Q: What does r²SCAN+rVV10 give for Gd- and Ta-codoped o-ZrO2 (Pca2₁), Gd at 3.12% and Ta at 3.12% of the cation sublattice (stress-free, one quasi-random Zr30GdTaO64 cell, uniform polarization reversal with oxygen crossing the cation planes, through Pbcm) (remark: this method missed its lab check; real films switch at far lower fields)?
A: The intrinsic coercive field for forward switching, from the steepest slope of the energy path is 13.7 MV/cm and the theoretical intrinsic coercivity from the steepest slope of the polarization-reversal path, backward is 14.0 MV/cm.

Q: What does LDA give for Lu- and Ta-codoped o-HfO2 (Pca2₁), Lu at 12.5% and Ta at 12.5% of the cation sublattice (stress-free, one quasi-random Hf24Lu4Ta4O64 cell, uniform polarization reversal with the polar and spacer layers swapping roles) (remark: the same calculation in r2SCAN+rVV10 missed its lab check; another path to the same state is lower; real films switch at far lower fields)?
A: The intrinsic coercive field for forward switching, from the steepest slope of the energy path is 18.2 MV/cm and the theoretical intrinsic coercivity from the steepest slope of the polarization-reversal path, backward is 18.1 MV/cm.

Q: What does r2SCAN give for polar orthorhombic HfO2 (space group 29) with a cation-site Zr fraction of 75% (stress-free, one quasi-random Zr24Hf8O64 cell, uniform polarization reversal with the polar and spacer layers swapping roles) (remark: the same calculation in r2SCAN+rVV10 missed its lab check; another path to the same state is lower; real films switch at far lower fields)?
A: The intrinsic coercive field for forward switching, from the steepest slope of the energy path is 13.9 MV/cm and the theoretical intrinsic coercivity from the steepest slope of the polarization-reversal path, backward is 13.8 MV/cm.

Task: estimate the r2SCAN result for polar orthorhombic (Pca21) HfO2 ((101) film at -3% biaxial strain, uniform polarization reversal with the polar and spacer layers swapping roles) (remark: the same calculation in r2SCAN+rVV10 missed its lab check; real films switch at far lower fields).
Answer: intrinsic coercive field for forward switching, from the steepest slope of the energy path 10.9 MV/cm and theoretical intrinsic coercivity from the steepest slope of the polarization-reversal path, backward 10.9 MV/cm

Q: What does PBEsol give for Hf0.5Zr0.5O2 (polar orthorhombic Pca2₁) doped with Sc on 6.25% of the cation sublattice and charge-balanced by vacancies on 1.56% of O sites ((001) film at 0% biaxial strain, one quasi-random Hf15Zr15Sc2O63 cell, uniform polarization reversal with oxygen crossing the cation planes, through Pbcm) (remark: the same calculation in r2SCAN+rVV10 missed its lab check; real films switch at far lower fields)?
A: The intrinsic coercive field for forward switching, from the steepest slope of the energy path is 17.3 MV/cm and the theoretical intrinsic coercivity from the steepest slope of the polarization-reversal path, backward is 16.9 MV/cm.

Q: What does r2SCAN give for polar orthorhombic (space group No. 29) HfO2 co-substituted with Al (6.25% of cation sites) and Y (6.25% of cation sites) plus compensating O-site vacancies (3.12% of O sites) (stress-free, one quasi-random Hf28Al2Y2O62 cell, uniform polarization reversal with the polar and spacer layers swapping roles) (remark: the same calculation in r2SCAN+rVV10 missed its lab check; the polar phase is strongly distorted; real films switch at far lower fields)?
A: The intrinsic coercive field for forward switching, from the steepest slope of the energy path is 8.9 MV/cm and the theoretical intrinsic coercivity from the steepest slope of the polarization-reversal path, backward is 4.4 MV/cm.

Q: What does r2SCAN give for GaN in the wurtzite structure ((0001) film at +1% biaxial strain, uniform polarization reversal through the layered hexagonal structure) (remark: the same calculation in r2SCAN+rVV10 missed its lab check; real films switch at far lower fields)?
A: The intrinsic coercive field for forward switching, from the steepest slope of the energy path is 43.3 MV/cm and the theoretical intrinsic coercivity from the steepest slope of the polarization-reversal path, backward is 43.2 MV/cm.

Task: estimate the PBEsol result for Gd- and Nb-codoped o-HfO2 (Pca2₁), Gd at 3.12% and Nb at 3.12% of the cation sublattice (stress-free, one quasi-random Hf30GdNbO64 cell, uniform polarization reversal with the polar and spacer layers swapping roles) (remark: the same calculation in r2SCAN+rVV10 missed its lab check; another path to the same state is lower; real films switch at far lower fields).
Answer: intrinsic coercive field for forward switching, from the steepest slope of the energy path 15.1 MV/cm and theoretical intrinsic coercivity from the steepest slope of the polarization-reversal path, backward 15.6 MV/cm

Task: estimate the r²SCAN+rVV10 result for polar orthorhombic (Pca21) ZrO2 with Ba on 3.12% of the cation sites and compensating vacancies on 1.56% of the O sites ((111) film at +2% biaxial strain, one quasi-random Zr31BaO63 cell, uniform polarization reversal with oxygen crossing the cation planes, through Pbcm) (remark: this method missed its lab check; real films switch at far lower fields).
Answer: intrinsic coercive field for forward switching, from the steepest slope of the energy path 14.9 MV/cm and theoretical intrinsic coercivity from the steepest slope of the polarization-reversal path, backward 13.8 MV/cm

Q: What does r²SCAN+rVV10 give for wz-AlN with a cation-site B concentration of 8.33% ((0001) film at -1% biaxial strain, one quasi-random Al44B4N48 cell, uniform polarization reversal through the layered hexagonal structure) (remark: this method missed its lab check; real films switch at far lower fields)?
A: The intrinsic coercive field for forward switching, from the steepest slope of the energy path is 40.8 MV/cm and the theoretical intrinsic coercivity from the steepest slope of the polarization-reversal path, backward is 40.9 MV/cm.

Q: What does r²SCAN+rVV10 give for polar orthorhombic (Pca21) ZrO2 with Mg on 3.12% of the cation sites and compensating vacancies on 1.56% of the O sites ((111) film at 0% biaxial strain, one quasi-random Zr31MgO63 cell, uniform polarization reversal with the polar and spacer layers swapping roles) (remark: this method missed its lab check; real films switch at far lower fields)?
A: The intrinsic coercive field for forward switching, from the steepest slope of the energy path is 8.9 MV/cm and the theoretical intrinsic coercivity from the steepest slope of the polarization-reversal path, backward is 7.0 MV/cm.

Task: estimate the PBEsol result for polar orthorhombic (Pca21) ZrO2 with Si on 6.25% of the cation sites and uncompensated vacancies on 1.56% of the O sites (stress-free, one quasi-random Zr30Si2O63 cell, uniform polarization reversal through the tetragonal structure) (remark: the same calculation in r2SCAN+rVV10 missed its lab check; real films switch at far lower fields).
Answer: intrinsic coercive field for forward switching, from the steepest slope of the energy path 25.0 MV/cm and theoretical intrinsic coercivity from the steepest slope of the polarization-reversal path, backward 9.7 MV/cm

Q: What does PBEsol give for HfO2 (polar orthorhombic Pca2₁) doped with Lu on 6.25% of the cation sublattice and charge-balanced by vacancies on 1.56% of O sites (stress-free, one quasi-random Hf30Lu2O63 cell, uniform polarization reversal through the tetragonal structure) (remark: the same calculation in r2SCAN+rVV10 missed its lab check; the tetragonal structure is distorted; real films switch at far lower fields)?
A: The intrinsic coercive field for forward switching, from the steepest slope of the energy path is 17.4 MV/cm and the theoretical intrinsic coercivity from the steepest slope of the polarization-reversal path, backward is 13.4 MV/cm.

Task: estimate the r²SCAN+rVV10 result for HfO2 (polar orthorhombic Pca2₁) doped with Ca on 3.12% of the cation sublattice and charge-balanced by vacancies on 1.56% of O sites ((111) film at +2% biaxial strain, one quasi-random Hf31CaO63 cell, uniform polarization reversal through the tetragonal structure) (remark: this method missed its lab check; the tetragonal structure is no minimum here, so the path may pass by others; real films switch at far lower fields).
Answer: intrinsic coercive field for forward switching, from the steepest slope of the energy path 12.1 MV/cm and theoretical intrinsic coercivity from the steepest slope of the polarization-reversal path, backward 9.1 MV/cm

Q: What does LDA give for Y- and Nb-codoped o-Hf0.5Zr0.5O2 (Pca2₁), Y at 12.5% and Nb at 12.5% of the cation sublattice (stress-free, one quasi-random Hf12Zr12Y4Nb4O64 cell, uniform polarization reversal through the tetragonal structure) (remark: the same calculation in r2SCAN+rVV10 missed its lab check; real films switch at far lower fields)?
A: The intrinsic coercive field for forward switching, from the steepest slope of the energy path is 9.3 MV/cm and the theoretical intrinsic coercivity from the steepest slope of the polarization-reversal path, backward is 10.6 MV/cm.

Q: What does PBEsol give for Lu- and Nb-codoped o-Hf0.5Zr0.5O2 (Pca2₁), Lu at 12.5% and Nb at 12.5% of the cation sublattice (stress-free, one quasi-random Hf12Zr12Lu4Nb4O64 cell, uniform polarization reversal with oxygen crossing the cation planes, through Pbcm) (remark: the same calculation in r2SCAN+rVV10 missed its lab check; real films switch at far lower fields)?
A: The intrinsic coercive field for forward switching, from the steepest slope of the energy path is 16.1 MV/cm and the theoretical intrinsic coercivity from the steepest slope of the polarization-reversal path, backward is 16.6 MV/cm.

Q: What does r²SCAN+rVV10 give for polar orthorhombic (Pca21) HfO2 with V on 12.5% of the cation sites and N on 6.25% of the anion sites (stress-free, one quasi-random Hf28V4O60N4 cell, uniform polarization reversal through the tetragonal structure) (remark: this method missed its lab check; the tetragonal structure is distorted; real films switch at far lower fields)?
A: The intrinsic coercive field for forward switching, from the steepest slope of the energy path is 39.4 MV/cm and the theoretical intrinsic coercivity from the steepest slope of the polarization-reversal path, backward is 20.7 MV/cm.

Q: What does r²SCAN+rVV10 give for Hf0.5Zr0.5O2 (polar orthorhombic Pca2₁) doped with Al on 6.25% of the cation sublattice and charge-balanced by vacancies on 1.56% of O sites ((111) film at +1% biaxial strain, one quasi-random Hf15Zr15Al2O63 cell, uniform polarization reversal through the tetragonal structure) (remark: this method missed its lab check; the tetragonal structure is distorted; real films switch at far lower fields)?
A: The intrinsic coercive field for forward switching, from the steepest slope of the energy path is 9.1 MV/cm and the theoretical intrinsic coercivity from the steepest slope of the polarization-reversal path, backward is 4.5 MV/cm.

Task: estimate the r²SCAN+rVV10 result for wz-Ga0.75Sc0.25N with a cation-site B concentration of 8.33% (stress-free, one quasi-random Ga32Sc12B4N48 cell, uniform polarization reversal through the layered hexagonal structure) (remark: this method missed its lab check; real films switch at far lower fields).
Answer: intrinsic coercive field for forward switching, from the steepest slope of the energy path 23.9 MV/cm and theoretical intrinsic coercivity from the steepest slope of the polarization-reversal path, backward 27.5 MV/cm

Task: estimate the r²SCAN+rVV10 result for O-deficient orthorhombic Pca2_1 Hf0.75Zr0.25O2 with uncompensated vacancies on 1.56% of the O sites (stress-free, one quasi-random Hf24Zr8O63 cell, uniform polarization reversal with oxygen crossing the cation planes, through Pbcm) (remark: this method missed its lab check; real films switch at far lower fields).
Answer: intrinsic coercive field for forward switching, from the steepest slope of the energy path 16.2 MV/cm and theoretical intrinsic coercivity from the steepest slope of the polarization-reversal path, backward 16.1 MV/cm

Q: What does r2SCAN give for polar orthorhombic (Pca21) Hf0.5Zr0.5O2 with Ca on 3.12% of the cation sites and compensating vacancies on 1.56% of the O sites ((111) film at 0% biaxial strain, one quasi-random Zr16Hf15CaO63 cell, uniform polarization reversal with the polar and spacer layers swapping roles) (remark: the same calculation in r2SCAN+rVV10 missed its lab check; real films switch at far lower fields)?
A: The intrinsic coercive field for forward switching, from the steepest slope of the energy path is 10.4 MV/cm and the theoretical intrinsic coercivity from the steepest slope of the polarization-reversal path, backward is 10.2 MV/cm.

Q: What does r2SCAN give for wz-Ga0.75Sc0.25N with a cation-site Lu concentration of 2.08% (stress-free, one quasi-random Ga35Sc12LuN48 cell, uniform polarization reversal through the layered hexagonal structure) (remark: the same calculation in r2SCAN+rVV10 missed its lab check; real films switch at far lower fields)?
A: The intrinsic coercive field for forward switching, from the steepest slope of the energy path is 25.6 MV/cm and the theoretical intrinsic coercivity from the steepest slope of the polarization-reversal path, backward is 25.3 MV/cm.

Task: estimate the r2SCAN result for polar orthorhombic (Pca21) HfO2 with Sc on 12.5% of the cation sites and F on 6.25% of the anion sites (stress-free, one quasi-random Hf28Sc4O60F4 cell, uniform polarization reversal with oxygen crossing the cation planes, through Pbcm) (remark: the same calculation in r2SCAN+rVV10 missed its lab check; real films switch at far lower fields).
Answer: intrinsic coercive field for forward switching, from the steepest slope of the energy path 16.9 MV/cm and theoretical intrinsic coercivity from the steepest slope of the polarization-reversal path, backward 17.0 MV/cm

Task: estimate the PBEsol result for polar orthorhombic Hf0.5Zr0.5O2 (space group 29) with a cation-site C fraction of 6.25% (stress-free, one quasi-random Hf15Zr15C2O64 cell, uniform polarization reversal with oxygen crossing the cation planes, through Pbcm) (remark: the same calculation in r2SCAN+rVV10 missed its lab check; real films switch at far lower fields).
Answer: intrinsic coercive field for forward switching, from the steepest slope of the energy path 30.1 MV/cm and theoretical intrinsic coercivity from the steepest slope of the polarization-reversal path, backward 49.1 MV/cm